Computed values

DFT-HSE06 run on MgSeO (R3), N-on-O substitution (site 2 of 2), sublattice concentration 1/8 finished: computed widest gap near the Fermi level = 1.567 eV, computed gap between filled and empty levels = 0.000 eV, net spin moment of the cell = 1 μB, largest spin moment on one atom = 0.246 μB
r²SCAN+D3(BJ)-ATM run on WSe2, Nb substituting for W in a sheet, 25% Nb finished: computed widest gap near the Fermi level = 1.553 eV, computed gap between filled and empty levels = 0.000 eV